DFT results

OH-functionalized amorphous SiO$_{2}$ at 4.1 OH/nm², etch step (*O)Si(OH)3 + H2O(g) → *OH + Si(OH)4(g) (H2O breaking the last Si-O back bond, with a neighbouring group of the surface as the proton's relay; once the site has reacted with 2 H2O), initial coordination shell of the reacting Si: 4 O at 1.62, 1.63, 1.63 and 1.63 Å, scissile bond 1.63 Å, supercell area 1.45 nm²
functional: RPBE//r2SCAN+rVV10
remark: not checked against measurements; one patch of a glass that a learned potential made; one site of one small amorphous model; the surface is metastable, as it has a lower form
E$_{ads}$ = E(surface + reactant) − E(surface) − E(reactant): -0.36 eV
E(separated products) − E(separated reactants): 0.09 eV
final-state energy relative to the separated reactants (products still adsorbed): -0.05 eV
desorption energy E$_{des}$ of the volatile product: 0.14 eV

otherwise H-saturated Si(111), reaction SiCl4(g) → SiCl3* + Cl* (dissociative adsorption) at two neighbouring top atoms (bare Si and bare Si), surface supercell of 1.15 nm²
functional: r2SCAN+rVV10
remark: not checked against measurements
adsorption energy before reaction, E(adsorbed) − E(separated): -0.35 eV
reaction energy relative to the separated reactants: -2.58 eV

β-Si$_{3}$N$_{4}$(0001) surface with 6.0 NH$_{2}$/nm² and 6.0 NH/nm², reaction N-Si(SiCl3)Cl2* + NH3 → N-Si(SiCl3)Cl(NH2)* + HCl (co-reactant's ligand exchange; following N-H* + Si2Cl6 → N-Si(SiCl3)Cl2* + HCl; the grafted Si is bonded to one NH of the surface; SiCl3 = trichlorosilyl), surface supercell of 1.50 nm²
functional: HSE06-D3(BJ)//r2SCAN+rVV10
remark: not checked against measurements
adsorption energy before reaction, E(adsorbed) − E(separated): -0.54 eV
energy of reaction between isolated reactants and isolated products: 0.43 eV
reaction energy ΔE, separated reactants → separated products, at the most favorable site found: 0.28 eV
reaction energy excluding product desorption (separated reactants to adsorbed products): 0.03 eV
desorption energy of the gas-phase product: 0.39 eV

aminated monoclinic HfO2(001), with 3.8 bridging NH2 and 3.8 bridging OH per nm², reaction N-H* + MoO2Cl2 → N-MoO2Cl* + HCl (first ligand exchange), surface supercell of 1.06 nm²
functional: HSE06-D3(BJ)//r2SCAN+rVV10
remark: not checked against measurements
adsorption energy before reaction, E(adsorbed) − E(separated): -2.14 eV
energy of reaction between isolated reactants and isolated products: -0.05 eV
reaction energy ΔE, separated reactants → separated products, at the most favorable site found: -0.72 eV
reaction energy excluding product desorption (separated reactants to adsorbed products): -0.69 eV
desorption energy of the gas-phase product: 0.64 eV

otherwise Cl-terminated Ge(001)-(2×1), reaction SiHCl3(g) → SiHCl2* + Cl* (dissociative adsorption) at the two atoms of one dimer (bare Ge and bare Ge), surface supercell of 2.56 nm²
functional: HSE06-D3(BJ)//r2SCAN+rVV10 with a ωB97M-V cluster correction
remark: not checked against measurements
adsorption energy before reaction, E(adsorbed) − E(separated): -0.81 eV
reaction energy relative to the separated reactants: -1.41 eV

Cl/Si(001)-(2×1), reaction H2(g) + Cl* → H* + HCl(g) (exchange with a surface group; the two bonds swap partners) at a surface Ge atom next to Si, surface supercell of 2.36 nm²
functional: HSE06-D3(BJ)//r2SCAN+rVV10 with a ωB97M-V cluster correction
remark: not checked against measurements
adsorption energy before reaction, E(adsorbed) − E(separated): -0.04 eV

clean GaN(10-10), reaction NH2N(CH3)2(g) → NH2* + N(CH3)2* (dissociative adsorption; NH2 goes to the N atom and N(CH3)2 to the Ga atom) at two top atoms that surface each other across a trough (bare Ga and bare N), 1.32 nm² cell
functional: ωB97M-V//r2SCAN+rVV10
remark: not checked against measurements
adsorption energy before reaction, E(adsorbed) − E(separated): -2.34 eV
reaction energy relative to the separated reactants: -1.66 eV

bare W(110), etch step HBr(g) → Br (on 3 W) + H (on 3 W) (HBr breaking its H-Br bond), 1.13 nm² cell
functional: rev-vdW-DF2//r2SCAN+rVV10
remark: not checked against measurements
E$_{ads}$ of the reactant prior to reaction (more negative = stronger binding): -0.44 eV
reaction energy from the separated reactants to the product: -2.91 eV